WHfO4 [No. 14] by DFT-LDA => minimum atomic pair distance r_min 1.974 Å
PTaC2(11-20) surface [No. 160], film 9.1 angstroms in thickness by GGA-PBEsol => slab thickness between the outermost nuclei 7.786 Å